{"formula": "rhombohedral ZnInGaO₄", "sg": "R3m", "case": "substitutional Mn on the In site, ordered configuration, +1 charge state, 3 unpaired spins, carrier scattering excluded, defect density 1e20 cm⁻³", "xc": "PBEsol (partly with r²SCAN force constants) + T-matrix and Boltzmann transport", "remark": "the same calculation in r2SCAN missed its lab check on dopants that give free carriers; leaves out scattering by the defect's spin or reorientation; the change in the bonds probably reaches beyond the atoms calculated; the real, disordered material conducts heat much less well", "mean phonon-defect scattering rate at 0.5 THz (mass perturbation only) [ns⁻¹]": 0.0047, "mean phonon-defect scattering rate at 1 THz (mass perturbation only) [ns⁻¹]": 0.071, "mean phonon-defect scattering rate at 1.5 THz (mass perturbation only) [ns⁻¹]": 0.36, "mean phonon-defect scattering rate at 2 THz (mass perturbation only) [ns⁻¹]": 0.83, "mean phonon-defect scattering rate at 3 THz (mass perturbation only) [ns⁻¹]": 11, "mean phonon-defect scattering rate at 4 THz (mass perturbation only) [ns⁻¹]": 17}